With binary-encounter-Bethe (BEB) theory on G0W0 levels//ωB97X-D3(BJ), we obtain for gaseous SbMe2(OiPr) (name: isopropoxodimethylantimony) (remark: not checked against measurements) a total electron ionization cross section at 70 eV of 22.0 Å², a total electron ionization cross section at 100 eV of 21.2 Å², a total electron ionization cross section at 200 eV of 16.5 Å², a total electron ionization cross section at 500 eV of 9.57 Å² and a total electron ionization cross section at 1000 eV of 5.77 Å².

Calculations on gaseous PH2 (name: phosphorus dihydride) with binary-encounter-Bethe (BEB) theory on G0W0 levels//ωB97X-D3(BJ) (remark: not checked against measurements) yield a total electron ionization cross section at 70 eV of 4.70 Å², a total electron ionization cross section at 100 eV of 4.32 Å², a total electron ionization cross section at 200 eV of 3.15 Å², a total electron ionization cross section at 500 eV of 1.73 Å² and a total electron ionization cross section at 1000 eV of 1.02 Å².

Calculations on gaseous Zr(OMe)4(OH2) (name: aquatetramethoxozirconium) with binary-encounter-Bethe (BEB) theory on G0W0 levels//ωB97X-D3(BJ) (remark: not checked against measurements) yield a total electron ionization cross section at 70 eV of 27.0 Å², a total electron ionization cross section at 100 eV of 26.9 Å², a total electron ionization cross section at 200 eV of 22.2 Å², a total electron ionization cross section at 500 eV of 13.4 Å² and a total electron ionization cross section at 1000 eV of 8.20 Å².

With binary-encounter-Bethe (BEB) theory on Hartree-Fock orbitals with an ωB97M-V threshold, we obtain for gaseous AlCl2(hmds) (name: (bis(trimethylsilyl)amido)dichloroaluminium) (remark: not checked against measurements) a total electron ionization cross section at 70 eV of 32.7 Å², a total electron ionization cross section at 100 eV of 31.6 Å², a total electron ionization cross section at 200 eV of 24.7 Å², a total electron ionization cross section at 500 eV of 14.3 Å² and a total electron ionization cross section at 1000 eV of 8.58 Å².

With binary-encounter-Bethe (BEB) theory on G0W0 levels//ωB97X-D3(BJ), we obtain for gaseous P(tBu)Cl2 (name: (tert-butyl)dichlorophosphine) (remark: not checked against measurements) a total electron ionization cross section at 70 eV of 22.0 Å², a total electron ionization cross section at 100 eV of 21.0 Å², a total electron ionization cross section at 200 eV of 16.3 Å², a total electron ionization cross section at 500 eV of 9.31 Å² and a total electron ionization cross section at 1000 eV of 5.59 Å².

With binary-encounter-Bethe (BEB) theory on G0W0 levels//ωB97X-D3(BJ), we obtain for gaseous RuCl2(NH2) (name: amidodichlororuthenium) (remark: not checked against measurements) a total electron ionization cross section at 70 eV of 15.9 Å², a total electron ionization cross section at 100 eV of 15.4 Å², a total electron ionization cross section at 200 eV of 12.2 Å², a total electron ionization cross section at 500 eV of 7.14 Å² and a total electron ionization cross section at 1000 eV of 4.32 Å².

Calculations on gaseous SbH (name: antimony monohydride) with binary-encounter-Bethe (BEB) theory on G0W0 levels//ωB97X-D3(BJ) (remark: not checked against measurements) yield a total electron ionization cross section at 70 eV of 5.54 Å², a total electron ionization cross section at 100 eV of 4.92 Å², a total electron ionization cross section at 200 eV of 3.43 Å², a total electron ionization cross section at 500 eV of 1.82 Å² and a total electron ionization cross section at 1000 eV of 1.06 Å².

Calculations on gaseous AsH2(vinyl) (name: vinylarsine) with binary-encounter-Bethe (BEB) theory on G0W0 levels//ωB97X-D3(BJ) (remark: not checked against measurements) yield a total electron ionization cross section at 70 eV of 10.2 Å², a total electron ionization cross section at 100 eV of 9.57 Å², a total electron ionization cross section at 200 eV of 7.24 Å², a total electron ionization cross section at 500 eV of 4.09 Å² and a total electron ionization cross section at 1000 eV of 2.44 Å².

Calculations on gaseous BiMe (name: methylbismuth) with binary-encounter-Bethe (BEB) theory on G0W0 levels//ωB97X-D3(BJ) (remark: not checked against measurements) yield a total electron ionization cross section at 70 eV of 8.69 Å², a total electron ionization cross section at 100 eV of 7.93 Å², a total electron ionization cross section at 200 eV of 5.76 Å², a total electron ionization cross section at 500 eV of 3.16 Å² and a total electron ionization cross section at 1000 eV of 1.87 Å².

Calculations on gaseous Si(iPr)4 (name: tetraisopropylsilane) with binary-encounter-Bethe (BEB) theory on G0W0 levels//ωB97X-D3(BJ) (remark: not checked against measurements) yield a total electron ionization cross section at 70 eV of 40.2 Å², a total electron ionization cross section at 100 eV of 38.6 Å², a total electron ionization cross section at 200 eV of 30.0 Å², a total electron ionization cross section at 500 eV of 17.3 Å² and a total electron ionization cross section at 1000 eV of 10.4 Å².

With binary-encounter-Bethe (BEB) theory on G0W0 levels//ωB97X-D3(BJ), we obtain for gaseous HfCl(NMe2)3 (name: chlorotris(dimethylamido)hafnium) (remark: not checked against measurements) a total electron ionization cross section at 70 eV of 34.4 Å², a total electron ionization cross section at 100 eV of 33.2 Å², a total electron ionization cross section at 200 eV of 26.1 Å², a total electron ionization cross section at 500 eV of 15.2 Å² and a total electron ionization cross section at 1000 eV of 9.20 Å².

With binary-encounter-Bethe (BEB) theory on G0W0 levels//ωB97X-D3(BJ), we obtain for gaseous Zn(SH)2 (name: bis(sulfanyl)zinc) (remark: not checked against measurements) a total electron ionization cross section at 70 eV of 11.3 Å², a total electron ionization cross section at 100 eV of 10.8 Å², a total electron ionization cross section at 200 eV of 8.59 Å², a total electron ionization cross section at 500 eV of 5.23 Å² and a total electron ionization cross section at 1000 eV of 3.27 Å².

With binary-encounter-Bethe (BEB) theory on G0W0 levels//ωB97X-D3(BJ), we obtain for gaseous MoMeF4 (name: tetrafluoro(methyl)molybdenum) (remark: not checked against measurements) a total electron ionization cross section at 70 eV of 11.5 Å², a total electron ionization cross section at 100 eV of 12.0 Å², a total electron ionization cross section at 200 eV of 10.7 Å², a total electron ionization cross section at 500 eV of 6.90 Å² and a total electron ionization cross section at 1000 eV of 4.35 Å².

With binary-encounter-Bethe (BEB) theory on G0W0 levels//ωB97X-D3(BJ), we obtain for gaseous SnH3(tBu) (name: (tert-butyl)trihydridotin) (remark: not checked against measurements) a total electron ionization cross section at 70 eV of 17.2 Å², a total electron ionization cross section at 100 eV of 16.3 Å², a total electron ionization cross section at 200 eV of 12.5 Å², a total electron ionization cross section at 500 eV of 7.10 Å² and a total electron ionization cross section at 1000 eV of 4.25 Å².

With binary-encounter-Bethe (BEB) theory on G0W0 levels//ωB97X-D3(BJ), we obtain for gaseous InMe2(CH2tBu) (name: dimethyl(neopentyl)indium) (remark: not checked against measurements) a total electron ionization cross section at 70 eV of 26.4 Å², a total electron ionization cross section at 100 eV of 25.5 Å², a total electron ionization cross section at 200 eV of 20.2 Å², a total electron ionization cross section at 500 eV of 11.9 Å² and a total electron ionization cross section at 1000 eV of 7.22 Å².

With binary-encounter-Bethe (BEB) theory on G0W0 levels//ωB97X-D3(BJ), we obtain for gaseous AsH2(SMe) (name: (methanethiolato)arsine) (remark: not checked against measurements) a total electron ionization cross section at 70 eV of 12.2 Å², a total electron ionization cross section at 100 eV of 11.4 Å², a total electron ionization cross section at 200 eV of 8.47 Å², a total electron ionization cross section at 500 eV of 4.73 Å² and a total electron ionization cross section at 1000 eV of 2.80 Å².